ordered Sn0.5Ge0.25Si0.25 (Pmm2), -1.5% isotropic strain within the (001) plane
functional: GFN1-xTB (tight binding)
energy relative to the unstrained cell: 3.074 meV/atom
mean in-plane stress, positive in tension: -1.139 GPa